Ga$_{2}$BiLaO$_{6}$ in Cmc2$_{1}$, no. 36 / DFT-r2SCAN / calculated band gap 3.86 eV
AlNi$_{2}$KO$_{6}$ in R$\bar{3}$, no. 148 / r2SCAN+U / calculated band gap 2.22 eV
V$_{4}$RhS$_{8}$ in P$\bar{1}$, no. 2 / DFT-HSE06 / calculated band gap 0.90 eV
Ta$_{2}$Ba$_{5}$O$_{10}$ in C2, no. 5 / DFT-r2SCAN / calculated band gap 3.25 eV
CuSr$_{2}$SIF$_{2}$ in P4/nmm, no. 129 / DFT-HSE06 / calculated band gap 3.02 eV
In$_{4}$GeTe$_{3}$S in Pa$\bar{3}$, no. 205 / DFT-HSE06 / calculated band gap 1.38 eV
Ca$_{5}$Ge$_{2}$Po$_{2}$ in I4$_{1}$/acd, no. 142 / DFT-HSE06 / calculated band gap 1.42 eV
Rh$_{2}$ThAs in P2$_{1}$/c, no. 14 / DFT-HSE06 / calculated band gap 0.00 eV
AlPtNb in P$\bar{6}$2m, no. 189 / DFT-r2SCAN / calculated band gap 0.00 eV
Mn3FeAl2Ta2N8 in Pc / DFT-HSE06 / calculated band gap 2.72 eV
Ti$_{2}$FeMnAcSr$_{3}$O$_{12}$ in I4$_{1}$/amd, no. 141 / DFT-HSE06 / calculated band gap 3.20 eV
HfLu$_{2}$O$_{4}$Se in R$\bar{3}$m, no. 166 / DD-r2SCANH with spin-orbit coupling / calculated band gap 4.06 eV